According to GFN1-xTB (tight binding), nevskite (BiSe) (No. 164) (+0.5% biaxial strain in the (0001) plane) has an energy difference ΔE with respect to the unstrained lattice of 0.283 meV atom⁻¹ and an average in-plane normal stress (+ tensile, − compressive) of 0.363 GPa. According to PET-OMAD-S+D3(BJ) (machine-learned potential), MoSSe (P-3m1) (+4.5% uniaxial strain along [0001], other dimensions held) has an energy difference ΔE with respect to the unstrained lattice of 7.845 meV atom⁻¹ and an axial stress under uniaxial loading (tensile positive) of 2.828 GPa. At the PET-OMat-S (machine-learned potential) level, α-Ta5Si3 (I4/mcm) (+1.6% biaxial strain in the (001) plane, other dimensions held) shows an energy difference ΔE with respect to the unstrained lattice of 12.43 meV atom⁻¹ and an average in-plane normal stress (+ tensile, − compressive) of 7.596 GPa. According to PBEsol+D3(BJ), wurtzite BeO (P63mc) (-1.6% uniaxial strain along [0001]) has an energy difference ΔE with respect to the unstrained lattice of 2.527 meV atom⁻¹ and an axial stress under uniaxial loading (tensile positive) of -7.179 GPa. At the PBEsol level, Ba₂O₁₂Ti₃Zr₂ (No. 148) (+4.5% uniaxial strain along [11-20]) shows an energy difference ΔE with respect to the unstrained lattice of 14.50 meV atom⁻¹ and an axial stress under uniaxial loading (tensile positive) of 8.063 GPa. According to SevenNet-l3i5 (machine-learned potential), K₃OS₂ (No. 143) (+1.6% biaxial strain in the (0001) plane, other dimensions held) has an energy difference ΔE with respect to the unstrained lattice of 2.615 meV atom⁻¹ and an average in-plane normal stress (+ tensile, − compressive) of 0.928 GPa. At the PBE level, thortveitite-type As₂Mg₂O₇ (+2% biaxial strain in the (001) plane) shows an energy difference ΔE with respect to the unstrained lattice of 3.920 meV atom⁻¹ and an average in-plane normal stress (+ tensile, − compressive) of 2.676 GPa. At the PW91 level, stannite-type Cu₂HgSiTe₄ (+0.75% uniaxial strain along [110]) shows an energy difference ΔE with respect to the unstrained lattice of 0.260 meV atom⁻¹ and an axial stress under uniaxial loading (tensile positive) of 0.416 GPa. According to SevenNet-0 (machine-learned potential), SnSi3O8 (C2) (-1.5% uniaxial strain along [010]) has an energy difference ΔE with respect to the unstrained lattice of 0.320 meV atom⁻¹ and an axial stress under uniaxial loading (tensile positive) of -0.410 GPa. According to PET-MAD-S 1.6 (machine-learned potential), NbPSe (No. 71) (+1% uniaxial strain along [010]) has an energy difference ΔE with respect to the unstrained lattice of 0.800 meV atom⁻¹ and an axial stress under uniaxial loading (tensile positive) of 1.430 GPa. According to PBE, GeSn₂Te₃ (No. 164) (+2.4% uniaxial strain along [1-100], other dimensions held) has an energy difference ΔE with respect to the unstrained lattice of 4.394 meV atom⁻¹ and an axial stress under uniaxial loading (tensile positive) of 1.810 GPa. At the PET-OMAD-S (machine-learned potential) level, galena (PbS) (Fm-3m) (+2% uniaxial strain along [110]) shows an energy difference ΔE with respect to the unstrained lattice of 1.397 meV atom⁻¹ and an axial stress under uniaxial loading (tensile positive) of 0.872 GPa. At the PET-OMat-S (machine-learned potential) level, a sheet of Hf2ZrS4Se2 (+1.6% uniaxial strain along a shortest lattice vector) shows an energy difference ΔE with respect to the unstrained lattice of 2.081 meV atom⁻¹ and a uniaxial membrane stress (negative in compression) of 1.046 N/m. According to PBE, SiGe (Cm) (+2% biaxial strain in the (001) plane) has an energy difference ΔE with respect to the unstrained lattice of 9.294 meV atom⁻¹ and an average in-plane normal stress (+ tensile, − compressive) of 3.281 GPa. According to SevenNet-0 (machine-learned potential), alpha-N₄Si₃ (-3.6% biaxial strain in the (0001) plane) has an energy difference ΔE with respect to the unstrained lattice of 39.93 meV atom⁻¹ and an average in-plane normal stress (+ tensile, − compressive) of -16.83 GPa. At the SevenNet-0 (machine-learned potential) level, ordered In₀.₂Ga₀.₈P (No. 44) (+4.5% uniaxial strain along [100]) shows an energy difference ΔE with respect to the unstrained lattice of 10.63 meV atom⁻¹ and an axial stress under uniaxial loading (tensile positive) of 3.530 GPa. At the PBE+D3(BJ) level, SSeSn (No. 10) (+3% uniaxial strain along [001], other dimensions held) shows an energy difference ΔE with respect to the unstrained lattice of 7.091 meV atom⁻¹ and an axial stress under uniaxial loading (tensile positive) of 3.096 GPa. At the SevenNet-0 (machine-learned potential) level, BaBiLi (No. 189) (+2% uniaxial strain along [0001], other dimensions held) shows an energy difference ΔE with respect to the unstrained lattice of 2.521 meV atom⁻¹ and an axial stress under uniaxial loading (tensile positive) of 1.135 GPa. At the SCC-DFTB (tight binding) level, hexagonal diamond Si (P63/mmc) (+1.2% uniaxial strain along [1-100]) shows an energy difference ΔE with respect to the unstrained lattice of 1.464 meV atom⁻¹ and an axial stress under uniaxial loading (tensile positive) of 1.920 GPa. According to PET-MAD-S 1.6 (machine-learned potential), phoenicochroite (CrO₅Pb₂) (+1.6% uniaxial strain along [100]) has an energy difference ΔE with respect to the unstrained lattice of 0.845 meV atom⁻¹ and an axial stress under uniaxial loading (tensile positive) of 1.046 GPa. At the MACE-MPA-0 (machine-learned potential) level, tetragonal perovskite O₃RuSr (No. 140) (-2% biaxial strain in the (001) plane) shows an energy difference ΔE with respect to the unstrained lattice of 5.643 meV atom⁻¹ and an average in-plane normal stress (+ tensile, − compressive) of -3.687 GPa. At the PBEsol level, PtNiGeSi (Pm) (-1% biaxial strain in the (100) plane) (remark: doubtful) shows an energy difference ΔE with respect to the unstrained lattice of 2.396 meV atom⁻¹. According to SevenNet-l3i5 (machine-learned potential), AlScTa2O8 (P2) (+3% uniaxial strain along [001], other dimensions held) has an energy difference ΔE with respect to the unstrained lattice of 10.05 meV atom⁻¹ and an axial stress under uniaxial loading (tensile positive) of 9.466 GPa. At the PBEsol level, rutile O₂W (No. 136) (-2% biaxial strain in the (110) plane) (remark: doubtful) shows an energy difference ΔE with respect to the unstrained lattice of 23.34 meV atom⁻¹.